Relaxed structures from a DFT study of SiH2I2 adsorbed on Ni-terminated δ-Ni2Si(100) (axes b < a < c) precovered with 2.9 PF3 per nm²

They can include metastable forms and reference structures, such as a clean host or a free molecule. Learned potentials proposed many of the starting structures, and made any amorphous part.

A slab (F9H2I2Ni48P3Si25), relaxed in rev-vdW-DF2 with the first 32 atoms held:
89
Lattice="10.2355 0 0 -0.551 10.2207 0 0 0 27.5" pbc="T T F"
Ni 0.311 1.679 6
Ni 7.85 4.234 6
Ni 5.154 6.789 6
Ni 2.457 9.344 6
Ni 4.737 0.949 6.646
Ni 2.041 3.504 6.646
Ni 9.58 6.059 6.646
Ni 6.883 8.614 6.646
Si 9.008 0.055 6.872
Si 6.311 2.61 6.872
Si 3.615 5.165 6.872
Si 0.918 7.72 6.872
Si 2.542 1.332 7.232
Si -0.155 3.887 7.232
Si 7.384 6.443 7.232
Si 4.687 8.998 7.232
Ni 8.507 2.226 7.459
Ni 5.81 4.782 7.459
Ni 3.114 7.337 7.459
Ni 0.417 9.892 7.459
Ni 6.777 0.401 8.104
Ni 4.081 2.956 8.104
Ni 1.384 5.511 8.104
Ni 8.923 8.067 8.104
Ni 0.762 2.154 8.508
Ni 8.3 4.709 8.508
Ni 5.604 7.264 8.508
Ni 2.907 9.819 8.508
Ni 9.268 0.329 9.154
Ni 6.571 2.884 9.154
Ni 3.874 5.439 9.154
Ni 1.178 7.994 9.154
Si 4.998 1.222 9.303
Si 2.309 3.787 9.333
Si 9.845 6.332 9.312
Si 7.132 8.882 9.283
Si 6.06 5.04 9.722
Si 0.681 10.164 9.722
Si 8.732 2.491 9.768
Si 3.332 7.564 9.815
Ni 2.812 1.61 9.913
Ni 0.075 4.132 9.912
Ni 7.635 6.701 9.902
Ni 4.907 9.232 9.905
Ni 7.18 0.895 10.537
Ni 1.781 5.918 10.576
Ni 9.448 8.522 10.591
Ni 4.567 3.506 10.699
Ni 0.301 1.663 11.035
Ni 7.758 4.199 11.125
Ni 5.181 6.713 11.068
Ni 2.394 9.368 11.096
Ni 4.735 0.889 11.52
Ni 9.533 6.023 11.531
Ni 6.823 8.561 11.495
Ni 2.012 3.456 11.552
Si 8.396 10.214 11.815
Si 2.503 1.279 12.182
Si 6.23 2.546 12.158
Si -0.201 3.848 12.206
Si 7.354 6.397 12.195
Ni 3.085 7.285 12.239
Si 0.849 7.639 12.177
Si 4.666 8.953 12.244
Si 3.525 5.062 12.268
Ni 8.488 2.176 12.439
Ni 0.366 9.896 12.572
Ni 5.773 4.785 12.702
Ni 6.781 0.339 12.911
Ni 8.836 8.051 12.934
Ni 4.017 2.8 13.022
Ni 1.311 5.456 12.965
H 1.133 0.368 13.944
H 8.459 8.084 14.459
Si 9.522 9.461 14.496
P 5.894 5.331 14.711
I 8.235 1.117 14.912
P 4.023 2.057 14.971
P 0.897 5.221 14.987
F 6.013 6.856 15.113
F 3.894 0.489 15.154
F 0.582 3.766 15.527
F 7.091 4.771 15.576
F 9.838 5.916 15.568
F 4.718 4.992 15.715
F 5.287 2.25 15.914
F 2.922 2.471 16.023
F 1.908 5.658 16.117
I 0.285 9.168 16.724

A slab (F9H2I2Ni48P3Si25), relaxed in rev-vdW-DF2 with the first 32 atoms held:
89
Lattice="10.2355 0 0 -0.551 10.2207 0 0 0 27.5" pbc="T T F"
Ni 0.311 1.679 6
Ni 7.85 4.234 6
Ni 5.154 6.789 6
Ni 2.457 9.344 6
Ni 4.737 0.949 6.646
Ni 2.041 3.504 6.646
Ni 9.58 6.059 6.646
Ni 6.883 8.614 6.646
Si 9.008 0.055 6.872
Si 6.311 2.61 6.872
Si 3.615 5.165 6.872
Si 0.918 7.72 6.872
Si 2.542 1.332 7.232
Si -0.155 3.887 7.232
Si 7.384 6.443 7.232
Si 4.687 8.998 7.232
Ni 8.507 2.226 7.459
Ni 5.81 4.782 7.459
Ni 3.114 7.337 7.459
Ni 0.417 9.892 7.459
Ni 6.777 0.401 8.104
Ni 4.081 2.956 8.104
Ni 1.384 5.511 8.104
Ni 8.923 8.067 8.104
Ni 0.762 2.154 8.508
Ni 8.3 4.709 8.508
Ni 5.604 7.264 8.508
Ni 2.907 9.819 8.508
Ni 9.268 0.329 9.154
Ni 6.571 2.884 9.154
Ni 3.874 5.439 9.154
Ni 1.178 7.994 9.154
Si 7.135 8.88 9.223
Si 5.001 1.236 9.317
Si 2.305 3.794 9.34
Si 9.85 6.334 9.346
Si 8.739 2.484 9.749
Si 6.062 5.031 9.726
Si 0.675 10.164 9.722
Si 3.34 7.557 9.808
Ni 2.81 1.618 9.896
Ni 0.066 4.134 9.923
Ni 7.638 6.698 9.879
Ni 4.919 9.254 9.87
Ni 7.174 0.935 10.61
Ni 1.756 5.927 10.578
Ni 9.444 8.527 10.615
Ni 4.588 3.488 10.724
Ni 0.314 1.67 11.038
Ni 7.794 4.17 11.097
Ni 5.16 6.663 11.128
Ni 2.402 9.356 11.057
Ni 6.831 8.561 11.398
Ni 4.716 0.89 11.543
Ni 1.998 3.477 11.557
Ni 9.487 6.058 11.593
Si 8.963 0.048 11.809
Si 2.503 1.294 12.146
Si 7.31 6.382 12.142
Si 4.592 8.913 12.14
Si 6.227 2.488 12.22
Si -0.203 3.883 12.23
Ni 3.048 7.272 12.242
Si 0.811 7.617 12.188
Si 3.551 5.056 12.288
Ni 8.479 2.181 12.508
Ni 0.4 9.852 12.526
Ni 5.827 4.716 12.726
Ni 6.748 0.164 12.924
Ni 1.329 5.468 12.986
Ni 8.694 8.227 13.038
Ni 3.978 2.82 13.053
H 1.467 0.12 13.922
Si 9.655 9.699 14.513
P 6.375 4.828 14.736
I 6.797 8.693 14.762
I 9.159 1.78 14.994
P 1.267 5.67 15.044
P 3.729 2.31 15.059
F 7.822 5.336 15.153
F 2.37 1.646 15.541
F 6.445 3.5 15.604
F 4.693 1.221 15.685
F 0.146 6.585 15.693
F 5.532 5.691 15.752
F 2.504 6.317 15.788
H -0.131 9.307 15.881
F 1.077 4.422 16
F 3.808 3.382 16.221

A slab (F9H2I2Ni48P3Si25), relaxed in rev-vdW-DF2 with the first 32 atoms held:
89
Lattice="10.2355 0 0 -0.551 10.2207 0 0 0 27.5" pbc="T T F"
Ni 0.311 1.679 6
Ni 7.85 4.234 6
Ni 5.154 6.789 6
Ni 2.457 9.344 6
Ni 4.737 0.949 6.646
Ni 2.041 3.504 6.646
Ni 9.58 6.059 6.646
Ni 6.883 8.614 6.646
Si 9.008 0.055 6.872
Si 6.311 2.61 6.872
Si 3.615 5.165 6.872
Si 0.918 7.72 6.872
Si 2.542 1.332 7.232
Si -0.155 3.887 7.232
Si 7.384 6.443 7.232
Si 4.687 8.998 7.232
Ni 8.507 2.226 7.459
Ni 5.81 4.782 7.459
Ni 3.114 7.337 7.459
Ni 0.417 9.892 7.459
Ni 6.777 0.401 8.104
Ni 4.081 2.956 8.104
Ni 1.384 5.511 8.104
Ni 8.923 8.067 8.104
Ni 0.762 2.154 8.508
Ni 8.3 4.709 8.508
Ni 5.604 7.264 8.508
Ni 2.907 9.819 8.508
Ni 9.268 0.329 9.154
Ni 6.571 2.884 9.154
Ni 3.874 5.439 9.154
Ni 1.178 7.994 9.154
Si 4.991 1.222 9.31
Si 2.31 3.783 9.321
Si 9.85 6.34 9.323
Si 7.133 8.881 9.265
Si 3.341 7.595 9.745
Si 0.673 10.14 9.728
Si 8.761 2.493 9.761
Si 6.03 5.029 9.795
Ni 2.776 1.572 9.912
Ni 0.111 4.168 9.905
Ni 7.633 6.7 9.888
Ni 4.915 9.246 9.896
Ni 7.191 0.889 10.521
Ni 4.475 3.371 10.554
Ni 9.441 8.521 10.625
Ni 1.872 6.031 10.715
Ni 0.32 1.631 11.059
Ni 7.881 4.221 11.077
Ni 5.069 6.815 11.091
Ni 2.362 9.265 11.127
Ni 4.696 0.868 11.533
Ni 2.017 3.455 11.533
Ni 6.854 8.555 11.476
Ni 9.532 6.059 11.55
Si 8.403 10.218 11.848
Si 6.238 2.522 12.061
Si 2.534 1.286 12.22
Si -0.202 3.827 12.16
Ni 5.755 4.733 12.212
Si 7.312 6.391 12.199
Si 0.837 7.636 12.242
Si 4.666 8.953 12.202
Si 3.517 5.082 12.251
Ni 8.483 2.174 12.426
Ni 0.383 9.9 12.638
Ni 3.084 7.32 12.698
Ni 6.774 0.342 12.877
Ni 4.072 2.89 12.951
Ni 1.261 5.382 13.042
Ni 8.837 8.088 13.027
H 1.104 0.348 14.097
Si 9.516 9.559 14.565
P 3.253 7.696 14.746
I 8.198 1.136 14.932
P 0.759 4.679 14.945
I 7.426 7.096 14.914
P 4.399 2.87 14.999
F 1.11 3.161 15.264
F 9.462 4.574 15.33
F 4.045 8.947 15.308
F 5.86 3.208 15.525
F 1.93 7.949 15.584
F 3.908 6.609 15.683
F 4.186 1.539 15.825
F 3.642 3.848 15.981
H -0.347 9.288 15.983
F 1.25 5.306 16.309

A slab (F9H2I2Ni48P3Si25), relaxed in rev-vdW-DF2 with the first 32 atoms held:
89
Lattice="10.2355 0 0 -0.551 10.2207 0 0 0 27.5" pbc="T T F"
Ni 0.311 1.679 6
Ni 7.85 4.234 6
Ni 5.154 6.789 6
Ni 2.457 9.344 6
Ni 4.737 0.949 6.646
Ni 2.041 3.504 6.646
Ni 9.58 6.059 6.646
Ni 6.883 8.614 6.646
Si 9.008 0.055 6.872
Si 6.311 2.61 6.872
Si 3.615 5.165 6.872
Si 0.918 7.72 6.872
Si 2.542 1.332 7.232
Si -0.155 3.887 7.232
Si 7.384 6.443 7.232
Si 4.687 8.998 7.232
Ni 8.507 2.226 7.459
Ni 5.81 4.782 7.459
Ni 3.114 7.337 7.459
Ni 0.417 9.892 7.459
Ni 6.777 0.401 8.104
Ni 4.081 2.956 8.104
Ni 1.384 5.511 8.104
Ni 8.923 8.067 8.104
Ni 0.762 2.154 8.508
Ni 8.3 4.709 8.508
Ni 5.604 7.264 8.508
Ni 2.907 9.819 8.508
Ni 9.268 0.329 9.154
Ni 6.571 2.884 9.154
Ni 3.874 5.439 9.154
Ni 1.178 7.994 9.154
Si 4.99 1.214 9.28
Si 2.307 3.786 9.316
Si 9.845 6.341 9.333
Si 7.144 8.879 9.304
Si 6.043 5.055 9.732
Si 3.359 7.578 9.74
Si 8.76 2.493 9.758
Si 0.651 10.129 9.798
Ni 2.782 1.59 9.903
Ni 0.112 4.163 9.914
Ni 7.612 6.685 9.925
Ni 4.925 9.235 9.898
Ni 7.254 0.834 10.518
Ni 4.508 3.507 10.615
Ni 9.323 8.482 10.558
Ni 1.871 6.042 10.713
Ni 7.809 4.231 11.048
Ni 0.29 1.709 11.081
Ni 2.486 9.272 11.061
Ni 5.054 6.691 11.156
Ni 4.686 0.882 11.488
Ni 2.043 3.471 11.533
Ni 9.532 6.016 11.55
Ni 6.821 8.559 11.523
Si 6.252 2.539 11.828
Si 8.382 10.191 12.077
Si 2.511 1.281 12.22
Si 10.024 3.833 12.18
Si 7.33 6.413 12.239
Si 0.819 7.618 12.241
Si 4.67 8.944 12.203
Ni 0.386 9.844 12.219
Si 3.532 5.103 12.26
Ni 8.453 2.196 12.432
Ni 5.822 4.726 12.635
Ni 3.056 7.352 12.708
Ni 6.722 0.378 12.876
Ni 8.85 8.036 12.95
Ni 4.075 2.851 12.951
Ni 1.289 5.369 13.039
H 6.473 4.926 14.04
H 4.123 2.386 14.443
Si 5.449 3.547 14.529
P 3.09 8.067 14.676
I 7.43 1.807 14.907
F 3.236 9.622 14.949
P 0.943 4.637 14.967
P 8.642 8.246 15
F 1.338 3.126 15.23
F 9.679 4.534 15.47
F 1.841 7.86 15.621
F 7.182 8.288 15.609
F 4.213 7.568 15.664
F 9.194 9.559 15.698
F 9.255 7.204 16.015
F 1.567 5.233 16.29
I 5.043 4.346 16.817

A slab (F9H2I2Ni48P3Si25), relaxed in rev-vdW-DF2 with the first 32 atoms held:
89
Lattice="10.2355 0 0 -0.551 10.2207 0 0 0 27.5" pbc="T T F"
Ni 0.311 1.679 6
Ni 7.85 4.234 6
Ni 5.154 6.789 6
Ni 2.457 9.344 6
Ni 4.737 0.949 6.646
Ni 2.041 3.504 6.646
Ni 9.58 6.059 6.646
Ni 6.883 8.614 6.646
Si 9.008 0.055 6.872
Si 6.311 2.61 6.872
Si 3.615 5.165 6.872
Si 0.918 7.72 6.872
Si 2.542 1.332 7.232
Si -0.155 3.887 7.232
Si 7.384 6.443 7.232
Si 4.687 8.998 7.232
Ni 8.507 2.226 7.459
Ni 5.81 4.782 7.459
Ni 3.114 7.337 7.459
Ni 0.417 9.892 7.459
Ni 6.777 0.401 8.104
Ni 4.081 2.956 8.104
Ni 1.384 5.511 8.104
Ni 8.923 8.067 8.104
Ni 0.762 2.154 8.508
Ni 8.3 4.709 8.508
Ni 5.604 7.264 8.508
Ni 2.907 9.819 8.508
Ni 9.268 0.329 9.154
Ni 6.571 2.884 9.154
Ni 3.874 5.439 9.154
Ni 1.178 7.994 9.154
Si 4.989 1.226 9.312
Si 2.31 3.786 9.332
Si 9.847 6.34 9.312
Si 7.135 8.88 9.278
Si 3.342 7.594 9.738
Si 0.676 10.14 9.732
Si 8.758 2.494 9.758
Si 6.031 5.026 9.805
Ni 2.774 1.575 9.921
Ni 0.108 4.169 9.908
Ni 7.627 6.692 9.902
Ni 4.914 9.248 9.894
Ni 7.183 0.902 10.52
Ni 4.475 3.378 10.565
Ni 9.446 8.52 10.609
Ni 1.891 6.029 10.721
Ni 0.314 1.644 11.044
Ni 7.876 4.209 11.085
Ni 5.064 6.807 11.078
Ni 2.373 9.252 11.134
Ni 4.691 0.883 11.535
Ni 2.006 3.464 11.546
Ni 9.545 6.053 11.528
Ni 6.827 8.55 11.484
Si 8.391 10.208 11.823
Si 6.233 2.525 12.102
Si 2.52 1.281 12.23
Si -0.205 3.824 12.167
Ni 5.761 4.743 12.234
Si 7.333 6.402 12.221
Si 0.855 7.635 12.248
Si 4.651 8.969 12.189
Si 3.515 5.078 12.277
Ni 8.484 2.164 12.432
Ni 0.366 9.9 12.61
Ni 3.107 7.307 12.721
Ni 6.77 0.334 12.88
Ni 4.048 2.886 12.956
Ni 1.238 5.407 13.046
Ni 8.825 8.043 12.951
H 1.097 0.346 14.008
H 8.391 8.059 14.452
Si 9.473 9.456 14.516
P 3.726 7.67 14.689
I 8.176 1.096 14.915
P 4.087 2.843 15.026
P 0.523 4.896 14.95
F 5.247 7.407 15.045
F 9.186 4.957 15.147
F 3.599 9.133 15.283
F 0.725 3.384 15.401
F 3.308 1.718 15.817
F 5.472 2.703 15.785
F 3.552 4.088 15.846
F 3.116 6.909 15.924
F 0.899 5.562 16.328
I 0.138 9.078 16.771

A slab (F9H2I2Ni48P3Si25), relaxed in rev-vdW-DF2 with the first 32 atoms held:
89
Lattice="10.2355 0 0 -0.551 10.2207 0 0 0 27.5" pbc="T T F"
Ni 0.311 1.679 6
Ni 7.85 4.234 6
Ni 5.154 6.789 6
Ni 2.457 9.344 6
Ni 4.737 0.949 6.646
Ni 2.041 3.504 6.646
Ni 9.58 6.059 6.646
Ni 6.883 8.614 6.646
Si 9.008 0.055 6.872
Si 6.311 2.61 6.872
Si 3.615 5.165 6.872
Si 0.918 7.72 6.872
Si 2.542 1.332 7.232
Si -0.155 3.887 7.232
Si 7.384 6.443 7.232
Si 4.687 8.998 7.232
Ni 8.507 2.226 7.459
Ni 5.81 4.782 7.459
Ni 3.114 7.337 7.459
Ni 0.417 9.892 7.459
Ni 6.777 0.401 8.104
Ni 4.081 2.956 8.104
Ni 1.384 5.511 8.104
Ni 8.923 8.067 8.104
Ni 0.762 2.154 8.508
Ni 8.3 4.709 8.508
Ni 5.604 7.264 8.508
Ni 2.907 9.819 8.508
Ni 9.268 0.329 9.154
Ni 6.571 2.884 9.154
Ni 3.874 5.439 9.154
Ni 1.178 7.994 9.154
Si 4.99 1.226 9.34
Si 2.298 3.767 9.321
Si 9.84 6.318 9.273
Si 7.136 8.898 9.303
Si 0.667 10.15 9.719
Si 8.74 2.459 9.802
Si 6.045 5.028 9.784
Si 3.357 7.594 9.764
Ni 0.08 4.125 9.921
Ni 7.642 6.719 9.87
Ni 4.919 9.251 9.925
Ni 2.77 1.579 9.954
Ni 1.855 5.962 10.539
Ni 7.154 0.852 10.565
Ni 4.495 3.381 10.561
Ni 9.378 8.599 10.644
Ni 7.899 4.292 11.043
Ni 0.351 1.576 11.117
Ni 5.156 6.838 11.057
Ni 2.428 9.332 11.05
Ni 9.574 6.05 11.492
Ni 6.892 8.613 11.527
Ni 4.689 0.915 11.57
Ni 1.98 3.5 11.553
Si 0.888 7.663 11.937
Si 8.971 0.02 12.12
Si 3.556 5.102 12.06
Si 7.346 6.425 12.131
Ni 8.474 2.237 12.226
Si 6.221 2.534 12.207
Ni 5.792 4.756 12.227
Si 2.489 1.338 12.277
Si -0.165 3.895 12.268
Si 4.701 8.993 12.253
Ni 3.127 7.324 12.419
Ni 0.445 9.807 12.65
Ni 1.356 5.554 12.94
Ni 6.796 0.382 12.96
Ni 4.028 2.965 12.959
Ni 8.881 7.938 13.045
H 9.591 9.264 13.725
Si 1.782 9.652 14.412
H 3.25 9.937 14.465
I 2.315 6.985 14.918
P 8.451 7.097 14.912
P 7.029 0.477 15.022
P 3.983 3.286 15.008
F 8.584 5.536 15.109
F 6.978 7.255 15.464
F 4.871 4.45 15.61
F 7.142 1.896 15.707
F 2.615 3.692 15.691
F 7.782 10.073 15.667
F 4.396 2.159 16.031
F 5.436 10.041 16.009
F 9.223 7.536 16.214
I 1.467 0.26 16.575

A slab (F9Ni48P3Si24), relaxed in rev-vdW-DF2 with the first 32 atoms held:
84
Lattice="10.2355 0 0 -0.551 10.2207 0 0 0 27.5" pbc="T T F"
Ni 0.311 1.679 6
Ni 7.85 4.234 6
Ni 5.154 6.789 6
Ni 2.457 9.344 6
Ni 4.737 0.949 6.646
Ni 2.041 3.504 6.646
Ni 9.58 6.059 6.646
Ni 6.883 8.614 6.646
Si 9.008 0.055 6.872
Si 6.311 2.61 6.872
Si 3.615 5.165 6.872
Si 0.918 7.72 6.872
Si 2.542 1.332 7.232
Si -0.155 3.887 7.232
Si 7.384 6.443 7.232
Si 4.687 8.998 7.232
Ni 8.507 2.226 7.459
Ni 5.81 4.782 7.459
Ni 3.114 7.337 7.459
Ni 0.417 9.892 7.459
Ni 6.777 0.401 8.104
Ni 4.081 2.956 8.104
Ni 1.384 5.511 8.104
Ni 8.923 8.067 8.104
Ni 0.762 2.154 8.508
Ni 8.3 4.709 8.508
Ni 5.604 7.264 8.508
Ni 2.907 9.819 8.508
Ni 9.268 0.329 9.154
Ni 6.571 2.884 9.154
Ni 3.874 5.439 9.154
Ni 1.178 7.994 9.154
Si 5.01 1.22 9.317
Si 2.303 3.789 9.314
Si 9.836 6.338 9.323
Si 7.14 8.89 9.34
Si 6.049 5.032 9.719
Si 8.725 2.466 9.795
Si 3.34 7.557 9.807
Si 0.652 10.144 9.785
Ni 2.807 1.612 9.891
Ni 0.068 4.129 9.908
Ni 7.614 6.693 9.911
Ni 4.913 9.23 9.921
Ni 7.209 0.818 10.536
Ni 9.328 8.521 10.528
Ni 1.765 5.944 10.571
Ni 4.594 3.486 10.711
Ni 0.352 1.726 11.052
Ni 7.774 4.258 11.067
Ni 5.18 6.684 11.089
Ni 2.489 9.377 11.051
Ni 4.716 0.93 11.528
Ni 2.029 3.506 11.527
Ni 9.528 6.001 11.535
Ni 6.82 8.575 11.565
Si 2.503 1.302 12.158
Ni 8.479 2.191 12.221
Si 6.237 2.537 12.221
Si -0.173 3.865 12.233
Si 7.34 6.417 12.209
Ni 3.081 7.302 12.228
Si 0.834 7.641 12.164
Ni 0.371 9.857 12.227
Si 3.563 5.079 12.269
Si 4.651 8.968 12.25
Si 8.364 10.188 12.277
Ni 5.821 4.753 12.71
Ni 6.716 0.361 12.889
Ni 8.872 8.01 12.857
Ni 3.975 2.843 13.032
Ni 1.341 5.485 12.966
P 6.366 4.883 14.721
P 3.552 2.353 15.014
P 1.166 5.73 15.021
F 7.832 5.323 15.131
F 2.129 1.744 15.343
F 6.327 3.594 15.639
F 0.128 6.799 15.552
F 4.423 1.241 15.721
F 5.568 5.866 15.657
F 0.724 4.526 15.942
F 2.412 6.212 15.858
F 3.572 3.432 16.168
